Simulation summary

Rh₄Sn₇Pb [P4̄3m]; LDA (VWN) (remark: doubtful: it includes the strain energy of another functional's geometry); energy relative to the composition-weighted average of RhSn₂ and RhPb₂ in their Fm3̄m forms: 5.634 meV atom⁻¹